DFT results

GGA-PBEsol run on AlIn₂AuO₆ (P1̄, #2) finished: bulk modulus = 173 GPa
GGA-PBEsol run on BaPtZnIn (R3m, #160) finished: bulk modulus = 56 GPa